formula	symmetry	case	theory	remark	result
one Ir atom on free-standing monolayer 1H-MoS2 with one S vacancy in the upper face, at 6% biaxial tension	-	where it lands from below	r²SCAN+rVV10	-	q_Bader(Ir) -0.15 e; Hirshfeld-partitioned spin magnetization on Ir 0.07 μB; M_tot 1 μB; shortest Ir–S distance d_min 2.29 angstrom; shortest Ir–Mo distance d_min 2.43 angstrom
the gas-phase abstraction Ru(acac)2(CO)2 + H → Ru(CH3C(O)CHC(CH2)O)(acac)(CO)2 + H2	-	acac: acetylacetonate	transition-state theory with Eckart tunneling on ωB97M-V//ωB97X-D3(BJ)	not checked against measurements	decadic logarithm of the reaction rate constant in cm³ per molecule per second at 100 °C in the high-pressure limit -14.9; decadic logarithm of the reaction rate constant in cm³ per molecule per second at 200 °C in the high-pressure limit -14.1; decadic logarithm of the reaction rate constant in cm³ per molecule per second at 300 °C in the high-pressure limit -13.5; decadic logarithm of the reaction rate constant in cm³ per molecule per second at 400 °C in the high-pressure limit -13.0
hydroxylated α-cristobalite SiO₂(101) (single silanols, 4.9 OH/nm²)	-	O atom (in C6H20HfN3O3Sn; bonded to H and Sn; accepting an H bond from O) of the adsorbed product of the step Sn-O-H* + Hf(NMe2)4 → Sn-O-Hf(NMe2)3* + HNMe2 (earlier: SnCl4 binds at O-H and loses Cl as HCl, then H2O replaces the grafted group's Cl with OH, releasing HCl (three times)), at a coverage of 0.61/nm²	r²SCAN ΔSCF on r²SCAN+rVV10 geometries	not checked against measurements; the product may have lower forms	XPS chemical shift of O 1s vs. O bonded to 2 H in H₂O(g) -2.20 eV; O 1s initial-state shift vs. O bound to 2 H in H₂O(g) 0.60 eV; screening term in ΔEB(O 1s) relative to O bound to 2 H in H₂O(g) -2.80 eV
trigonal tellurium	No. 152	Mo interstitial, using elemental reference phases for the atomic chemical potentials	rev-vdW-DF2 with HSE06 band edges	an unsure finite-size correction; a lower state may be missing; not checked against measurements	defect formation energy E^f for a mid-gap Fermi level 1.70 eV; equilibrium charge state for a mid-gap Fermi level 0.00 e
neutral Cr atom interacting with a neutral Re atom in vacuum	-	lowest state found, referenced to the free atoms	scalar-relativistic r²SCAN	not checked against measurements	pair potential V(r) at r = 0.7 Å 674.6 eV; pair potential V(r) at r = 0.8 Å 376.0 eV; pair potential V(r) at r = 0.9 Å 214.4 eV
amorphous InGaZnO₄	-	O atom (of a hydroxyl; neighbours In at 2.13 Å (which has 5 O), In at 2.19 Å (6 O); H at 0.979 Å; 0.98 Å from the defect) at interstitial H (charge +1; as a hydroxyl; nearest metals Zn at 2.3 Å, In at 2.5 Å, In at 2.6 Å, Ga at 2.8 Å and Zn at 3.0 Å), broadening width 1 eV, energies corrected to reproduce the experimental peak in ZnO	LAK with a full core hole on r²SCAN geometries	not checked against measurements; a learned potential made the glass	O K-edge absorption intensity at the top of peak 1 of 2 (as a cross section) 1.41 Mb; O K-edge XANES peak height (absolute cross section, 2nd of 2 peaks) 0.80 Mb
LaZn2Al2	I4/mmm	r2SCAN structure	PBEsol + Boltzmann transport with a constant mean free path	not checked against measurements	transverse orbital magnetoresistance Δρ/ρ at Bλ = 100 T nm (averaged over three axes) 1.7 %; transverse orbital magnetoresistance Δρ/ρ at Bλ = 1000 T nm (averaged over three axes) 44 %; orbital magnetoresistance with field parallel to current (average of three axes, B times mean free path = 100 T nm) 1.0 %; orbital magnetoresistance with field parallel to current (average of three axes, B times mean free path = 1000 T nm) 26 %
monoclinic hafnium dioxide	No. 14	complex formed by a H interstitial and C incorporated on the O sublattice, at the O site with 4 Hf neighbors (average distance 2.20 Å), spin moment 1 μB in the -2 charge state and 0 μB in the -3 charge state	DD-r²SCAN	one charge is never the lowest (negative U); the pair isn't bound at some charges; the host also self-traps holes; such barriers missed their lab check, and real ones can be far lower	hole capture barrier from Marcus theory (initial charge state -3) 1.81 eV
zinc blende Al0.75Sc0.25N with La on 4.17% of the cation sites	-	stress-free, one quasi-random Al34Sc12La2N48 cell	GGA-PBEsol	not checked against measurements	relative energy with respect to the wurtzite phase 104.9 meV per formula unit
a-Al₂O₃ with surface OH (rearranged structure) after OH → Br exchange at 0.9 sites/nm²	-	reaction OH(surface) + HBr(g) → Br(surface) + H2O(g), in-plane supercell area: 1.11 nm2	RPBE//r²SCAN+rVV10	not checked against measurements; one patch of a glass that a learned potential made	mean energy change of the reaction on going from zero to this coverage -0.25 eV
atomic N adsorbed on bare θ-TaN(0001), ending in Ta	-	surface coverage 1.12 /nm²	rev-vdW-DF2	the surface is metastable, as it has a lower form	min. d(N–Ta), adsorbate N to surface Ta 2.03 angstrom
Zn-O cleavage step in wet etching of In, Ga, Zn or Sn oxide (e.g. IGZO or ITO) with aqueous H₃PO₄ (cluster model Zn(OH)(H₂O)₂-OIn(OH)₂(H₂O))	-	3 extra explicit H2O, [etchant] = 1 M, incoming ligand coordinates to the metal first	LC-ωPBE-D3(BJ)/SMD//B3LYP-D4	this method missed its lab check; includes the metal's uptake of water; the metal may hold too few waters; forms with a further bridge, which can be much lower, were left out	relative Gibbs energy of the pre-reactive complex (25 °C, separated reactants as zero) -50.0 kJ mol⁻¹; free energy of the Zn–O bond-forming transition state TS1 relative to the isolated reactants at 25 °C -37.6 kJ mol⁻¹; Gibbs free energy of the intermediate (bond intact, new non-water ligand on the metal) relative to the separated reactants at 25 °C -74.9 kJ mol⁻¹; ΔG of TS2 vs. separated reactants (Zn–O cleavage, 25 °C) -47.2 kJ mol⁻¹; Gibbs free energy change from the separated reactants to the product complex at 25 °C -59.2 kJ mol⁻¹
anatase (titania)	-	complex formed by a H interstitial and a vacancy on the Ti sublattice, q = -3	r²SCAN	such values missed their lab check	initial-state contribution to the O 1s XPS binding-energy shift from the pristine crystal, averaged over 2 atoms 3.5 Å from the defect centre -0.20 eV; O 1s EB(defective) − EB(pristine) in the initial-state picture for an atom 3.6 Å from the defect centre -0.14 eV
the gas-phase dissociative ionization e⁻ + Al(SiCl3)Cl2 → AlCl2⁺ + SiCl3 + 2 e⁻	-	-	PBE0-D3(BJ)//ωB97X-D3(BJ)	not checked against measurements	thermodynamic threshold energy at 0 K 10.82 eV
neutral Ca atom interacting with a neutral Ba atom in vacuum	-	lowest state found, repulsive part of V(R), classical collision of moving Ba with stationary Ca, lab-frame projectile energy	scalar-relativistic r²SCAN	not checked against measurements	nuclear contribution to the stopping cross section at 443 eV 788 eV Å²; nuclear contribution to the stopping cross section at 1328 eV 1380 eV Å²
zinc-blende carborundum	-	K incorporated on the Si sublattice, defect charge +1, spin magnetic moment 2 μB	HSE06 (partly with r²SCAN force constants) + T-matrix	not checked against measurements; the defect's scattering is probably a little low; a weak resonance can come from the cell's size; leaves out scattering by the defect's spin or reorientation	frequency of resonant phonon scattering 4.6 THz
amorphous In2O3	-	O atom (neighbours In at 2.09 Å (which has 5 O), In at 2.12 Å (5 O), In at 2.23 Å (7 O)), defect-free, quenched sample 1, 1 eV broadening, energy scale calibrated to ZnO's measured peak	r²SCAN with half a core hole	not checked against measurements; a learned potential made the glass	O K-edge absorption intensity at the top of peak 1 of 3 (as a cross section) 1.17 Mb; O K-edge XANES peak height (absolute cross section, 2nd of 3 peaks) 1.02 Mb; oxygen K-edge X-ray absorption cross section at peak 3 of 3 0.53 Mb
amorphous Si₃N₄ with surface densities of 4.3 NH₂ and 4.3 NH per nm²	-	reaction N-H* + MoO2(acac)2 → N-MoO2(acac)* + Hacac (MoO2(acac)2 = bis(acetylacetonato)dioxomolybdenum) at a full inhibitor layer of acetylacetone (enol) (bound by Hacac + NH2* → C5H7O2* + NH3; 3.4 per nm²), less one molecule per cell,, 1.16 nm² periodic slab, gas held at 10 Pa	transition-state theory on r²SCAN+rVV10	not checked against measurements; crowded by its periodic images; its edge-sharing tetrahedra may be unusually reactive; one patch of a glass that a learned potential made; the slab has a lower form; with estimated vibrations	log10 of the site-normalised net rate (s⁻¹) at 150 °C, parallel reactions not considered -15.5; log10 of the site-normalised net rate (s⁻¹) at 250 °C, parallel reactions not considered -13.2; log10 of the site-normalised net rate (s⁻¹) at 350 °C, parallel reactions not considered -11.5
tetragonal (P42/nmc) ZrO2 with Ba on 3.12% of the cation sites and compensating vacancies on 1.56% of the O sites	-	clamped to the polar phase's (111) plane at +1% biaxial strain, in its own lowest orientation, one quasi-random Zr31BaO63 cell	r²SCAN	the same calculation in r2SCAN+rVV10 missed its lab check; the tetragonal cell is distorted, and is tetragonal only on average	energy difference from the polar Pca2_1 film, E − E_film(Pca2_1) 20.0 meV per formula unit
the reaction Al(CH2CHCH2)(C2H5)* → Al(C2H5)* + CH2CHCH2* on Al/Ni-terminated NiAl(110)	-	-	harmonic transition-state theory on rev-vdW-DF2	this method missed its lab check on barriers; no saddle was found on the path	log10 of the forward rate constant in s⁻¹ at 200 °C 10.2; log10 of the forward rate constant in s⁻¹ at 300 °C 10.7; log10 of the forward rate constant in s⁻¹ at 400 °C 11.0; log10(k_rev/s⁻¹) at 300 °C, per site at unit coverages 11.1
benzene adsorbed on Si0.5Ge0.5(100)-(2×1), with one H on each dimer atom	-	non-dissociative adsorption, θ = 0.82 nm⁻²	rev-vdW-DF2//r²SCAN+rVV10	not checked against measurements; one random arrangement of the alloy	adsorption energy (negative if bound) -0.28 eV
NaCu₄S₄	No. 164	r²SCAN geometry	HSE06 + Boltzmann transport with a constant mean free path	the same calculation in r2SCAN missed its lab check; so anisotropic that a polycrystal's value can lie far from the mean; numerically unsure, as it hardly conducts in one direction	low-field Hall coefficient R0 for H ∥ a at T = 295 K 7.99 ×10⁻¹⁰ m³/C; normal Hall coefficient at 295 K in a weak magnetic field parallel to c (negative for n-type conduction) 10.3 ×10⁻¹⁰ m³/C; orientation-averaged normal Hall coefficient at 295 K (low field, negative for n-type conduction) 8.75 ×10⁻¹⁰ m³/C
elemental silicon	-	substitutional Co, charge -2, spin 3/2, about Td symmetry, nucleus: Si with 4 Si at 2.35 to 2.36 Å, 5.94 Å from the atom with the most spin, mean of 12 alike	PBEsol on HSE06 geometries	sensitive to the k-mesh	∫(ρ↑ − ρ↓) dV over the atom's Voronoi cell 0.020 electrons
gas-phase dissociative ionization e⁻ + ZrCl4(NHMe2) → ZrCl4⁺ + HNMe2 + 2 e⁻	-	-	PBE0-D3(BJ)//ωB97X-D3(BJ)	not checked against measurements	thermodynamic threshold energy at 0 K 12.18 eV
single Zr dopant replacing a host atom 4.2 Å under the Ru(0001) surface	-	-	RPBE on rescaled rev-vdW-DF2 geometries	the same calculation in rev-vdW-DF2 missed its lab check on pure metals	reaction energy ΔE for host + Zr(s) → Zr-substituted host + Ru(s) -0.22 eV
gas-phase ion-pair formation e⁻ + SiH(OEt)2 → Si(OEt)2⁺ + H⁻ + e⁻	-	-	r²SCAN-D4//ωB97X-D3(BJ)	not checked against measurements	thermodynamic threshold energy at 0 K 9.26 eV
amorphous In-Zn oxide (In:Zn = 1:1)	-	In atom (bonded to 5 O; 3.67 Å from the defect) at interstitial H (charge -1; as a hydroxyl; nearest metals In at 2.3 Å, In at 2.7 Å, Zn at 2.8 Å, In at 2.8 Å and Zn at 3.0 Å)	LAK on r²SCAN geometries	such values missed their lab check, which had only other elements; a learned potential made the glass; it may ionize in a larger cell; metals trap two of the electrons, and in HSE06 such forms are almost never as stable as charge +1; includes a lasting rearrangement of the glass	¹¹⁵In C_Q -161 MHz
amorphous ZrF₄	-	reaction Zr* + 4 F* + 4 SiCl4(g) → Zr vacancy + ZrCl4(g) + 4 SiFCl3(g) at a top Zr atom (originally bonded to 6 F), in-plane supercell area: 1.39 nm2	rev-vdW-DF2//r²SCAN+rVV10	r2SCAN+rVV10 missed its lab check on which materials etch; one site of one small amorphous model	overall reaction energy per atom removed 1.36 eV
clean (111) facet of Cu	-	tetrakis(dimethylamido)hafnium adsorbed on a full inhibitor layer of 1,2,4-triazole (bound by triazole → C2H2N3* + ½ H2; 5.4 per nm²), less one molecule per cell,, 1.48 nm² periodic slab model	r²SCAN+rVV10	not checked against measurements; a better pose may have been missed; the inhibitors move aside, over an unknown barrier	adsorption energy of the intact molecule, negative when bound -1.58 eV
Mo(NH)F₆* dissociation to MoF₆* + NH* on β-Mo₂N(001) (Mo/N termination)	-	-	RPBE//rev-vdW-DF2	this method puts whole depositions too far uphill	reaction energy at infinite separation of the adsorbed species -0.87 eV
Ge(001)-(2×1) with all other surface sites capped by H	-	reaction H2O(g) → OH* + H* (dissociative adsorption) at the two atoms of one dimer (bare Ge and bare Ge), 2.56 nm² simulation cell	RPBE//r²SCAN+rVV10	r2SCAN+rVV10 missed its lab check on barriers	activation barrier relative to the adsorbed state 0.83 eV; ΔETS with reactants at infinite separation as reference 0.62 eV; backward reaction barrier 1.39 eV
gas-phase dissociative electron attachment e⁻ + CMe → C⁻ + CH3	-	-	r²SCAN-D4//ωB97X-D3(BJ)	not checked against measurements	thermodynamic threshold energy at 0 K 2.16 eV